First-principles data

Q: What does r2SCAN meta-GGA give for Ba3Mn3O7 in Cc, #9?
A: The theoretical density is 5.77 g/cm^3 and the cohesion energy is 5.25 eV atom⁻¹.